When monoclinic Sr<sub>3</sub>Ni<sub>4</sub>Al<sub>2</sub> (C2/m, monoclinic) is calculated with r2SCAN, the density of electronic states at ε<sub>F</sub> is 0.58 per eV per atom.